| compound | case | theory | remark | result |
|---|---|---|---|---|
| MgCp2 adsorbed on Si(100)-(2×1), with one NH2 and one H on each dimer, and every NH2 on the same side of the row | molecularly adsorbed at 0.85 per nm² | ωB97M-V//r2SCAN+rVV10 | not checked against measurements; partly dissociated, with a bond stretched by over 18% | adsorption energy E$_{ads}$ (negative = exothermic) -1.01 eV |
| BH$_2$Cl/Ru(0001) adsorption system | - | RPBE//rev-vdW-DF2 | the same calculation in rev-vdW-DF2 missed its lab check | E$_{ads}$ (negative if bound) -1.78 eV; E$_f$ [BH$_3$(g)/HCl(g)/H$_2$(g) reference] -2.67 eV |
| RhCp(CO)2 adsorbed on Rh(111) | - | r2SCAN+rVV10//rev-vdW-DF2 | the same calculation in rev-vdW-DF2 missed its lab check; the slab's lower magnetic state isn't used | E$_{ads}$ (negative if bound) -3.64 eV; ΔE$_{form}$ (ref. Rh(s), CH$_4$(g), H$_2$O(g), H$_2$(g)) 7.80 eV |
| MeNH2 adsorbed on bare α-Al2O3(0001) | molecularly adsorbed at 0.73 per nm² | ωB97M-V//r2SCAN+rVV10 | - | adsorption energy E$_{ads}$ (negative = exothermic) -2.02 eV |
| F adsorbed on Ge(111):H, one H per top Ge atom | adsorbate density 0.80 nm^-2 | RPBE-D3//r2SCAN+rVV10 | not checked against measurements; a self-trapped state could be lower; the gap nearly closes, so it's sensitive to the cell and method; at best metastable, as a reacted form is lower in r2SCAN+rVV10 | adsorption energy E$_{ads}$ (negative = exothermic) -2.90 eV; adsorption energy with respect to 1/2 F$_2$(g) -1.92 eV |
| InMe3 adsorbed on bare monoclinic HfO2(-111) | molecularly adsorbed at 0.76 per nm² | RPBE-D3//r2SCAN+rVV10 | not checked against measurements | adsorption energy E$_{ads}$ (negative = exothermic) -1.03 eV |
| (benzene)(1,3-cyclohexadiene)ruthenium adsorbed on hydroxylated anatase TiO2(001), with 4.7 terminal OH per nm² | molecularly adsorbed at 0.78 per nm² | HSE06-D3//r2SCAN+rVV10 | not checked against measurements; the real surface's reconstruction is left out | adsorption energy E$_{ads}$ (negative = exothermic) -1.00 eV |
| adsorbed CH$_3$ on silicon-terminated MoSi$_2$(10$\bar{1}$1) (hexagonal polymorph) | - | rev-vdW-DF2 | this method missed its lab check | E$_{ads}$ (negative if bound) -2.48 eV; formation energy (reference species: CH$_4$(g), H$_2$(g)) -0.02 eV |
| Mo(CO)6 adsorbed on amorphous SiO2 with 4.1 Si-CH3 per nm² | coverage 0.69 per nm², intact | RPBE-D3//r2SCAN+rVV10 | not checked against measurements; one small patch, and a learned potential made the glass | adsorption energy E$_{ads}$ (negative = exothermic) -0.56 eV |
| benzotriazole adsorbed on β-Si3N4(0001) with 6.0 NH2 and 6.0 NH per nm² | molecularly adsorbed at 0.67 per nm² | HSE06-D3//r2SCAN+rVV10 | not checked against measurements | adsorption energy E$_{ads}$ (negative = exothermic) -0.87 eV |
| InMe3 adsorbed on hydroxylated bixbyite In2O3(111), with 3.4 bridging OH per nm² | molecularly adsorbed at 0.56 per nm² | rev-vdW-DF2//r2SCAN+rVV10 | not checked against measurements; at best metastable, as a reacted form is lower in r2SCAN+rVV10 | adsorption energy E$_{ads}$ (negative = exothermic) -1.17 eV |
| TaI4 adsorbed on N-terminated ε-TaN(10-11) | - | optB88-vdW//rev-vdW-DF2 | the same calculation in rev-vdW-DF2 missed its lab check; some starts fell apart, so it may be short-lived | E$_{ads}$ (negative if bound) -5.49 eV; formation energy relative to Ta(s), HI(g) and H$_2$(g) -7.84 eV |